DFT results

PBEsol gives the band of the antisymmetric deformation of CH3 bonded to C (4 modes per cell) at the reacting site after the step O-AlMe(OiPr)* + H2O → O-Al(OH)(OiPr)* + CH4 (earlier: AlMe2(OiPr) monomer binds at O-H and loses Me as CH4) on a-InGaZnO4 with 6.9 surface OH sites per nm² (in-plane cell area of 1.2 nm²) (remark: not checked against measurements; one small patch, and a learned potential made the glass; the product may have lower forms; rough, from few k-points) an absolute IR intensity A per cell (E ∥ surface, both directions summed) of 5.9 km/mol.

r2SCAN+rVV10 predicts that the band of the antisymmetric N-H stretch of weakly hydrogen-bonded NH2 bonded to Hf and Si (one mode per cell) at the reacting site before the step N-H* + N-HfCl3* → (N)2HfCl2* + HCl (earlier: HfCl4 binds at N-H and loses Cl as HCl) on β-Si3N4(0001) with 6.0 NH2 and 6.0 NH per nm² (1.5 nm² cell) (remark: not checked against measurements) has a per-cell infrared absorption intensity for light polarized normal to the surface of 10 km/mol.

rev-vdW-DF2 gives the band of the skeletal bend at CH bonded to two C and Ru (mixed with the antisymmetric Ru-C stretch of CH bonded to two C and Ru; the lower in wavenumber of 2 such; 2 modes per cell) at the reacting site after the step RuCp2 → Ru(C5H5)* + C5H5* on clean (111) surface of aluminum (in-plane cell area of 1.1 nm²) (remark: not checked against measurements; the product may have lower forms) a per-cell infrared absorption intensity for light polarized normal to the surface of 0.0 km/mol.

rev-vdW-DF2 predicts that the band of the Hf-O stretch of OH bonded to Hf and Zr (mixed with the bend of OH bonded to Hf and Zr; Hf-O stretch of O bonded to Hf and two Zr; one mode per cell) at the reacting site after the step O-H* + HfCl4 → O-HfCl3* + HCl on hydroxylated (-111) surface of monoclinic ZrO2 with 4.5 bridging OH groups per nm² (in-plane cell area of 1.3 nm²) (remark: not checked against measurements; the product may have lower forms; less sure, as it couples to atoms that were held) has a per-cell infrared absorption intensity for light polarized normal to the surface of 0.0 km/mol.

r2SCAN+rVV10 predicts that the band of the O-H stretch of hydrogen-bonded OH bonded to Si (one mode per cell) at the reacting site before the step O-HfCl3* + NH3 → O-HfCl2(NH2)* + HCl (earlier: HfCl4 binds at O-H and loses Cl as HCl) on OH-terminated α-cristobalite SiO2(101) with 4.9 single Si-OH groups per nm² (in-plane cell area of 1.6 nm²) (remark: not checked against measurements) has a per-cell infrared absorption intensity for light polarized normal to the surface of 110 km/mol.

PBEsol predicts that the band of the umbrella of CH3 bonded to Si (3 modes per cell) at the reacting site before the step O-SiMe3* + Al2Me6 → O-Al2Me5* + SiMe4 (earlier: SiMe3(NMe2) binds at O-H and loses NMe2 as HNMe2) on hydroxylated α-Al2O3(0001) (15.3 bridging OH/nm²) (in-plane cell area of 1.4 nm²) (remark: not checked against measurements) has a per-cell infrared absorption intensity for light polarized normal to the surface of 34 km/mol.

rev-vdW-DF2 predicts that the band of the rock of CH3 bonded to N (the 2nd highest in wavenumber of 3 such; one mode per cell) at the reacting site after the step SiMe3* → SiMe2* + Me* (earlier: SiMe3(NMe2) dissociates at its bond to NMe2) on clean (0001) surface of ruthenium (in-plane cell area of 1.0 nm²) (remark: not checked against measurements; the product may have lower forms) has a per-cell infrared absorption intensity for light polarized normal to the surface of 0.0 km/mol.

r2SCAN+rVV10 predicts that the band of the Ru-C stretch of C bonded to O, Ru and two W (mixed with the symmetric W-C stretch of C bonded to O, Ru and two W; the higher in wavenumber of 2 such; one mode per cell) at the reacting site after the step Ru(dmbd)(CO)3 → Ru(dmbd)(CO)2* + CO* (dmbd = 2,3-dimethylbutadiene) on clean (110) surface of tungsten (in-plane cell area of 1.1 nm²) (remark: not checked against measurements; the product may have lower forms) has a per-cell infrared absorption intensity for light polarized normal to the surface of 0.3 km/mol.